We ran PET-OMAD-S+D3(BJ) (machine-learned potential) on a Ga_Cu center (site 1 of 2) in kesterite Cu2ZnSnSe4 (1 in every 8 substituted) and found that its substitution energy E_sub is 0.3 eV.
When a Cd_Mg center in Ca2MgCu4 (space group I4/mcm) (1 in every 4 substituted) is calculated with HSE06, the substitution energy E_sub is 0.1 eV.
We ran HSE06+D3(BJ) on a Ta_Nb center (site 1 of 2) in Hf2ZrNb2S10 (space group P3m1) (1 in every 6 substituted) (remark: doubtful: it includes the strain energy of another functional's geometry) and found that its substitution energy E_sub is -0.2 eV.
When a Cl_F center in alpha-cristobalite BeF2 (1 in every 16 substituted) is calculated with SevenNet-0 (machine-learned potential), the substitution energy E_sub is 2.7 eV.
When an Y_Sc center (site 2 of 2) in ScAl2N3 (space group Cm) (1 in every 6 substituted) is calculated with LDA (remark: doubtful: it includes the strain energy of another functional's geometry), the substitution energy E_sub is 1.1 eV.
When a Ta_Hf center in HfTiTe4 (space group P2/m) (1 in every 4 substituted) is calculated with MACE-MPA-0 (machine-learned potential) (remark: doubtful: it includes the strain energy of another functional's geometry), the substitution energy E_sub is 1.4 eV.
We ran HSE06 on a Sb_Cr center (8-fold site) in Mo4Cr3 (space group I4/mmm) (1 in every 15 substituted) (remark: doubtful) and found that its substitution energy E_sub is 0.1 eV.
When Pb substituting for In in AgInTe2 (space group Pna21) (1 in 8) is calculated with r2SCAN+rVV10 (remark: doubtful: it includes the strain energy of another functional's geometry), the substitution energy E_sub is 1.1 eV.
When a Ga_Zn center (next to 4 Se) in HgZnSeTe (space group P-4m2) (1 in every 8 substituted) is calculated with r2SCAN+D3(BJ)-ATM, the substitution energy E_sub is 1.0 eV.
We ran PBEsol on a Si_Ge center in Ba2Mg6Ge3 (space group P31m) (1 in every 9 substituted) and found that its substitution energy E_sub is 0.4 eV.
When an Ag_Bi center in Ga2SnBi2 (space group I4/mmm) (1 in every 10 substituted) is calculated with MS-PBEl (remark: doubtful: it includes the strain energy of another functional's geometry), the substitution energy E_sub is 0.2 eV.
We ran SCAN+rVV10 on Cd substituting for B (4-fold site) in MgB4 (space group Pnma) (1 in 32) (remark: doubtful: it includes the strain energy of another functional's geometry) and found that its substitution energy E_sub is 5.6 eV.
We ran r2SCAN on a Bi_V center in L12 VPd3 (1 in every 8 substituted) (remark: not the ground state; doubtful) and found that its substitution energy E_sub is -0.2 eV.
We ran PBEsol on a N_O center (site 1 of 4) in Nb2TiVO8 (space group Imm2) (1 in every 24 substituted) and found that its substitution energy E_sub is 2.9 eV.
When N substituting for C (next to 5 Al) in Al4Zr2C5 (space group R-3m) (1 in 15) is calculated with r2SCAN, the substitution energy E_sub is -3.4 eV.
We ran r2SCAN on a N_O center in RbYbO2 (space group R-3m) (1 in every 14 substituted) (remark: doubtful) and found that its substitution energy E_sub is 5.1 eV.
We ran PET-OMAD-S (machine-learned potential) on a Si_In center (site 2 of 2) in ScIn2GaN4 (space group R3m) (1 in every 8 substituted) and found that its substitution energy E_sub is -1.2 eV.
When a Ga_Al center in Pt2PdAl (space group P4/mbm) (1 in every 8 substituted) is calculated with PBEsol, the substitution energy E_sub is 0.8 eV.
When a Nb_Ti center in Ti2TaCo3 (space group P4/mmm) (1 in every 8 substituted) is calculated with PET-OMat-S (machine-learned potential), the substitution energy E_sub is 0.9 eV.
We ran PBEsol on vanadium on the Ti site in Ag2CuTiS4 (space group I-42m) (1 in every 4 substituted) and found that its substitution energy E_sub is 0.8 eV.
When an Y_La center (18-fold site) in LaCo4B (space group P6/mmm) (1 in every 6 substituted) is calculated with r2SCAN (remark: doubtful), the substitution energy E_sub is -1.0 eV.
We ran SCAN+rVV10 on a Si_As center in InAl2P2As (space group P6_3mc) (1 in every 8 substituted) (remark: doubtful: it includes the strain energy of another functional's geometry) and found that its substitution energy E_sub is 1.5 eV.
When a Sc_Ta center (site 2 of 3) in ZrTaC2 (space group P3m1) (1 in every 9 substituted) is calculated with SevenNet-0 (machine-learned potential), the substitution energy E_sub is -0.5 eV.
When a Nb_Ta center (next to 5 As, 3 P and 3 Ta) in Ta3MoAs4P4 (space group Cm) (1 in every 9 substituted) is calculated with PET-OMat-S (machine-learned potential), the substitution energy E_sub is -0.1 eV.
We ran PBEsol on Tl substituting for Al (site 2 of 3) in In2GaAl3As6 (space group P1) (1 in 12) and found that its substitution energy E_sub is 1.3 eV.
When a Pb_Bi center (site 1 of 2) in BiS2 (space group C2/m) (1 in every 12 substituted) is calculated with MS-B86bl (remark: doubtful: it includes the strain energy of another functional's geometry), the substitution energy E_sub is 0.4 eV.
We ran r2SCAN on Li substituting for Sb in famatinite Cu3SbS4 (space group I-42m) (1 in 4) and found that its substitution energy E_sub is -0.6 eV.
When Zr substituting for Nb (4-fold site) in Nb3S (space group C2) (1 in 24) is calculated with vdW-DF-C09 (remark: doubtful: it includes the strain energy of another functional's geometry), the substitution energy E_sub is -0.5 eV.
When an I_Se center (site 1 of 3) in Cd5HgSe3Te3 (space group P3m1) (1 in every 9 substituted) is calculated with HSE06 (remark: doubtful: it includes the strain energy of another functional's geometry), the substitution energy E_sub is 1.1 eV.
We ran SevenNet-0+D3(BJ) (machine-learned potential) on a Ta_Cu center in stannite Cu2ZnGeTe4 (1 in every 8 substituted) and found that its substitution energy E_sub is 1.4 eV.
When Hg substituting for Zn in BeZnSi2As4 (space group I-4) (1 in 4) is calculated with r2SCAN, the substitution energy E_sub is 1.3 eV.
When Li substituting for Mg (13-fold site) in Mg4CuIn (space group C2/c) (1 in 16) is calculated with r2SCAN, the substitution energy E_sub is -0.1 eV.